{"compound": "CaGa₂Se₂Te₂", "space_group": "C2, monoclinic", "method": "DFT (PBEsol)", "formation energy [eV atom⁻¹]": -0.77}
{"compound": "vanadium digermanide", "space_group": "P6₂22, hexagonal", "system": "keeping the TiGe₂ lattice", "method": "r2SCAN meta-GGA", "remark": "doubtful", "spin polarisation near the Fermi level [%]": 20.06, "largest atomic spin magnetic moment [μB]": 0.894}
{"compound": "RbKAg₂Se₂", "space_group": "P4mm, tetragonal", "method": "DFT (PBEsol)", "volume [Å3/atom]": 26.2}
{"compound": "Ir₂Cu₃Al₃", "space_group": "P6̄2m, hexagonal", "method": "DFT-LDA", "calculated band gap [eV]": 0.00}
{"compound": "Sr₂ScNbO₆", "space_group": "C2/m, monoclinic", "method": "DFT (PBEsol)", "formation energy [eV atom⁻¹]": -3.26}
{"compound": "RhAsSe", "space_group": "P2₁3, cubic", "system": "(111) plane strained biaxially by +1.5%", "method": "r2SCAN meta-GGA", "remark": "without LO-TO splitting", "highest optical phonon frequency at Γ [1/cm]": 269}
{"compound": "InGaSe₂I₂", "space_group": "P1, triclinic", "method": "DFT-LDA", "remark": "doubtful: it includes the strain energy of another functional's geometry", "ΔH_mix relative to GaSeI (C2/m) and InSeI (C2/m) [meV atom⁻¹]": 10.36}
{"compound": "Cs₂TiF₄Cl₂", "space_group": "C2/m, monoclinic", "method": "HISS", "calculated band gap [eV]": 5.79}
{"compound": "RuCuZn₂", "space_group": "P4/mmm, tetragonal", "method": "HSE06 hybrid DFT", "formation energy [eV atom⁻¹]": -0.16}
{"compound": "ZrTiPt₂Si₂", "space_group": "P4̄m2, tetragonal", "system": "(100) plane strained biaxially by -1.6%", "method": "r2SCAN meta-GGA", "unit cell dimension c [Å]": 5.899, "crystal density [g/cm^3]": 9.215, "average nearest-neighbor distance ⟨dNN⟩ [Å]": 2.547, "d_min(Pt–first shell) [Å]": 2.511, "maximum first-shell bond length around platinum [Å]": 2.645, "ε⊥ (normal to the (100) plane) [%]": 1.336}
{"compound": "TiWCAs", "space_group": "P6̄m2, hexagonal", "method": "r2SCAN-L", "volume [Å3/atom]": 13.3}
{"compound": "ZrCo2Ge", "space_group": "Immm", "method": "r2SCAN+rVV10", "volume [Å3/atom]": 13.6}